Crystal; Symmetry; Case; Functional; Remark; Result
InGa2Sb3; Cmc21, #36; (010) surface plane, 11.4 Å film; HISS; doubtful: it includes the strain energy of another functional's geometry; surface energy 0.46 J/m²
Cs3RbAu2P2; Pm; -; HSE06; -; "calculated widest gap near the Fermi level 1.238 eV; calculated gap between filled and empty levels 1.238 eV"
In3Al2NP4; Cm; -; r2SCAN+D3(BJ); -; "calculated widest gap near the Fermi level 0.466 eV; calculated gap between filled and empty levels 0.466 eV"
TaIr5; Cmmm, #65; (010) surface plane, 17.4 Å film; PBEsol; -; surface energy 3.04 J/m²